amorphous HfO₂ on an amorphous SiO₂ substrate, added Ti atom (bonded to 5 O at 2.02 to 2.32 Å and 1 Si at 2.67 Å; at the interface) at Ti on Hf's site (charge -3; spin moment 1 μB; at the interface) in a stack
functional: r2SCAN ΔSCF on HSE06 geometries
remark: atoms' shifts narrowly missed their lab check; one small model of the interface; the mean of any spin-split line; includes a wider rearrangement of the stack; atoms move off their sites
core-level Ti 2p3/2 binding energy (from the valence band maximum of amorphous HfO2, calibrated to one measured line): 453.88 eV

Ni₂SbTe₂ in P6₃/mmc, r2SCAN structure
functional: LAK + Boltzmann transport with a constant mean free path
remark: the same calculation in r2SCAN missed its lab check; without dispersion, so weakly bound layers or chains may lie too far apart; so anisotropic that a polycrystal's value can lie far from the mean
apparent carrier density from the size of the mean Hall coefficient at 295 K: 1.15 ×10²² cm⁻³
Hall mobility at 295 K per nm of mean free path: 2.39 cm²/(V s)

hydroxylated (1̄11)-oriented monoclinic HfO₂ surface with 2.3 × 10¹⁴ terminal and 2.3 × 10¹⁴ bridging OH per cm², band of the O-H stretch of OH bonded to two Hf (one mode per cell) at the reacting site before the step O-H* + O-HfCl3* → (O)2HfCl2* + HCl (earlier: HfCl4 binds at O-H and loses Cl as HCl), 1.3 nm² cell
functional: DFT-PBEsol
mean length of the stretching bonds: 0.974 Å

cubic GaAs, substitutional sodium impurity at the gallium site (Na_Ga), charge -2, no free-carrier scattering, 1e20 defects/cm³
functional: PBEsol (partly with r2SCAN force constants) + T-matrix and Boltzmann transport
remark: the same calculation in r2SCAN missed its lab check on dopants that give free carriers; rough, as an atom is too loosely held to be harmonic
lattice thermal conductivity at 300 K (with only the defect's mass change): 32.1 W/(m K)

diamond-cubic Ge in Fd-3m, interstitial Fe, in the growth that favours it most, with chemical potentials relative to the elements of -0.11 eV for Fe
functional: r2SCAN with HSE06 band edges
remark: an unsure finite-size correction; a lower state may be missing; not checked against measurements
formation energy with Fermi level at valence band top (charge +1): 2.26 eV
formation energy with Fermi level at valence band top (charge 0): 2.71 eV
formation energy with Fermi level at valence band top (charge -1): 4.04 eV
formation energy with Fermi level in mid gap: 2.64 eV

single Li impurity atom in fluorosilicate glass (FSG) (SiOF) with 7% F, charge +1, Fermi level at mid-gap, mean over cells' lowest sites
functional: PBEsol on r2SCAN geometries
remark: not checked against measurements; the glass is a bond-switching model
solution energy (against bulk Li): -1.81 eV
solution energy (against a free Li atom): -3.49 eV

reaction Ru(chd)(CO)3(g) + 8 Al(CH3)3(g) → RuAl6(s) + 2 AlH(CH3)2(g) + C6H6(g) + 3 CO(g) + 20 CH3(g), chd: 1,3-cyclohexadiene
functional: ωB97M(2) with measured sublimation enthalpies and rev-vdW-DF2's formation energy of the solid
remark: the same calculation in ωB97M-V missed its lab check
reaction enthalpy at 298 K: 35.87 eV

a-InGaZnO (In:Ga:Zn = 2:1:3), O atom (bonded to 2 In and 1 Ga; 3.77 Å from the defect) at interstitial H (charge +1; as a hydroxyl; nearest metals Zn at 2.4 Å, Zn at 2.4 Å, In at 2.7 Å, In at 2.8 Å and In at 2.8 Å)
functional: DFT-r2SCAN
remark: such values missed their lab check; a learned potential made the glass
quadrupole coupling C_Q of ¹⁷O: 4.91 MHz
field-gradient asymmetry η: 0.42

a-InGaZnO (In:Ga:Zn = 1:3:6), O atom (bonded to 1 Ga and 2 Zn at 1.86 to 1.99 Å), defect-free, quenched sample 2
functional: DFT-r2SCAN
remark: such values missed their lab check; a learned potential made the glass
quadrupole coupling C_Q of ¹⁷O: 4.27 MHz
field-gradient asymmetry η: 0.29

aqueous Si(OH)₂F-OSiH₃ + HCl reaction (Si–O cleavage, SiO₂ cluster model), 3 further explicit waters, etchant at 1 mol/L, its parts already together, a second alternative to the lowest path found, associative path
functional: ωB97M-V/C-PCM//B3LYP-D4
remark: this method missed its lab check
Gibbs energy barrier at 25 °C (largest rise from the reactants or any minimum reached first): 101.3 kJ/mol

a-InGaZnO (In:Ga:Zn = 2:1:1), In atom (bonded to 6 O; to 5 O without the defect; 3.94 Å from the defect) at an O vacancy (charge +2; the missing O was bonded to 1 In, 1 Ga and 2 Zn; nearest metals Zn at 1.9 Å, In at 2.4 Å, Zn at 2.8 Å, Ga at 2.8 Å and Ga at 3.6 Å)
functional: DFT-r2SCAN
remark: not checked against measurements; a learned potential made the glass; includes a lasting rearrangement of the glass; without the cell's charged background, about 0.2 eV higher per unit of positive charge; with the core hole its sign may differ
initial-state In 1s binding-energy shift (relative to its element's mean in the defect-free film): -0.01 eV
initial-state In 1s binding-energy shift (relative to the same atom without the defect): -0.31 eV

gaseous Ir(O)H2⁻, singlet, anion of: dihydridooxoiridium
functional: r2SCAN-D4//ωB97X-D3(BJ)
electronic energy of the triplet relative to the singlet: 0.20 eV